compound	symmetry	system	theory	remark	result	experiment
wurtzite ZnO with Mg on 66.7% of the cation sites	-	(0001) film at +2% biaxial strain, one quasi-random Mg32Zn16O48 cell	DFT-PBEsol	not checked against measurements	a lattice parameter 3.332 Å; c 4.970 Å	-
Heusler MgNi2Sn	-	-	DFT-r2SCAN	-	unit-cell parameter a 6.110 Å	a = 6.109 Å (Cu2AlMn type (L21))
yttrium-doped Al0.75Sc0.25N, hexagonal BN-like polymorph with planarity enforced, 8.33% cation-site doping	-	stress-free, Al32Sc12Y4N48 SQS supercell, one configuration	DFT-PBEsol	not checked against measurements	a lattice parameter 3.460 Å; c 4.327 Å	-
rock-salt MgO with 2 Be for Mg in 16 formula units	-	one quasi-random cell, (111) film at -2% biaxial strain, space group P1, pseudocubic axes a ≤ b ≤ c	DFT (LDA)	not checked against measurements	unit cell parameter a 4.090 Å; b-axis lattice constant 4.091 Å; lattice constant c 4.091 Å; volume per f.u. 17.10 Å3; maximum absolute deviation of the lattice angles α, β, γ from 90° 1.0 °	-
zinc blende Al0.83Sc0.17N with In on 16.7% of the cation sites	-	stress-free, one quasi-random Al32Sc8In8N48 cell	DFT (LDA)	not checked against measurements	a lattice parameter 4.514 Å	-
polar orthorhombic Hf0.5Zr0.5O2 (space group 29) with a cation-site Ce fraction of 12.5%	-	(111) film, -2% biaxial strain, one Hf14Zr14Ce4O64 SQS	DFT (LDA)	not checked against measurements	a lattice parameter 5.176 Å; b lattice parameter 5.024 Å; c 5.060 Å	-
(Zn, Zr)-codoped GaN in the rocksalt structure (16.7% and 16.7% of cation sites, respectively)	-	stress-free, Ga32Zn8Zr8N48 SQS supercell, one configuration	DFT-PBEsol	not checked against measurements	a lattice parameter 4.316 Å	-
rutile TiO2 with 1 Ti replaced by Zn and 2 by Ta in a supercell of 8 formula units	-	minimum-energy arrangement among those tried, cell and ions relaxed to zero stress, Imm2, a ≤ b along the undistorted rutile axes	DFT-PBEsol	not checked against measurements	unit cell parameter a 4.651 Å; b-axis lattice constant 4.651 Å; lattice constant c 2.983 Å; volume per f.u. 32.27 Å3; maximum absolute deviation of the lattice angles α, β, γ from 90° 0.3 °	-
layered hexagonal (held flat) AlN with Ga on 83.3% of the cation sites	-	stress-free, one quasi-random Ga40Al8N48 cell	DFT-PBEsol	-	a lattice parameter 3.304 Å; c 4.636 Å	-
wurtzite Al0.67Sc0.33N doped with 8.33% Ga on the cation sites	-	stress-free, Al28Sc16Ga4N48 SQS supercell, one configuration	DFT-HSE06	not checked against measurements	a lattice parameter 3.267 Å; c 5.024 Å	-
wurtzite Al0.67Sc0.33N with Y on 16.7% of the cation sites	-	(0001) film at 0% biaxial strain, one quasi-random Al24Sc16Y8N48 cell	DFT-r2SCAN	not checked against measurements	a lattice parameter 3.404 Å; c 5.036 Å	-
zinc blende Zn0.67Mg0.33O with Na on 4.17% of the cation sites and compensating vacancies on 2.08% of the O sites	-	stress-free, one quasi-random Zn30Mg16Na2O47 cell	r2SCAN+rVV10	not checked against measurements	a lattice parameter 4.564 Å	-
LaRhSn	P-62m	-	DFT-r2SCAN	-	unit-cell parameter a 7.515 Å; lattice constant c 4.240 Å	a = 7.479, c = 4.217 Å (ZrNiAl type, X-ray powder diffraction)
polar orthorhombic (Pca21) Hf0.5Zr0.5O2 with La on 6.25% of the cation sites, Ce on 3.12% of the cation sites and compensating vacancies on 1.56% of the O sites	-	stress-free, one quasi-random Zr15Hf14La2CeO63 cell	DFT-r2SCAN	not checked against measurements	a lattice parameter 5.301 Å; b lattice parameter 5.092 Å; c 5.146 Å	-
zinc blende Zn0.67Mg0.33O with Ge on 2.08% of the cation sites and compensating vacancies on 2.08% of the cation sites	-	stress-free, one quasi-random Zn30Mg16GeO48 cell	DFT (LDA)	not checked against measurements	a lattice parameter 4.500 Å	-
wurtzite AlN with Lu on 8.33% of the cation sites	-	(0001) film at -1% biaxial strain, one quasi-random Al44Lu4N48 cell	DFT (LDA)	not checked against measurements	a lattice parameter 3.108 Å; c 5.012 Å	-